crystal	space group	system	theory	remark	result	observed
GaAlTeS2	Cmc21	-	MACE-MPA-0+D3(BJ) (machine-learned potential)	-	ΔEf -0.7 eV atom⁻¹	-
Cu₃AuAg₈	#12	-	PBEsol	-	bulk elastic modulus 133 GPa	-
Sr₄BaS₅	#139	-	PET-MAD-S 1.6 (machine-learned potential)	-	cell volume per atom 29 A^3/atom	-
V2Mo	Fmmm	-	PBEsol	-	bulk elastic modulus 224 GPa	-
titanium(IV) telluride	#166	-	r2SCAN+rVV10	-	N(E) within ~0.2 eV of EF 0.412 states/eV per atom; mean Fermi velocity ⟨vF⟩ 4.016 10⁵ m/s	-
LuCoIn5	P4/mmm	-	MACE-MPA-0 (machine-learned potential)	without LO-TO splitting	highest Γ-point phonon frequency 171 cm^-1	-
ZrV₃C₄	#25	-	r2SCAN+rVV10	-	N(E) within ~0.2 eV of EF 0.498 states/eV per atom	-
Nb₂Pd	#129	-	HSE06	-	cell volume per atom 17 A^3/atom	-
Zn4O3S	I-42m	-	r2SCAN+D3(BJ)	-	static dielectric constant 10	-
GaAl₃As₂PSb	#6	+1% biaxial strain in the (001) plane	r2SCAN+D3(BJ)	-	theoretical lowest direct bandgap 0.565 eV	-
CsAlTe₂	#40	-	EV93	doubtful	direction-averaged hole mass mh (harmonic mean) 1.567 mₑ	-
RaGa₂H₆	#160	-	r2SCAN+D3(BJ)	-	cell volume per atom 17 A^3/atom	-
TaNb2Si2	P4/mbm	-	r2SCAN+D3(BJ)-ATM	-	N(E) within ~0.2 eV of EF 0.556 states/eV per atom	-
rock salt hafnium(IV) carbide	#225	-	HSE06	doubtful: it includes the strain energy of another functional's geometry	ΔEf -1.1 eV atom⁻¹	formation enthalpy = -219 kJ/mol (NaCl type)
Ra2ZrSnO6	Fm-3m	+1% biaxial strain in the (001) plane	HSE06	-	theoretical lowest direct bandgap 5.352 eV	-
IrAu₃	#139	-	PBEsol	-	Debye characteristic temperature from elastic data 191.1 K	-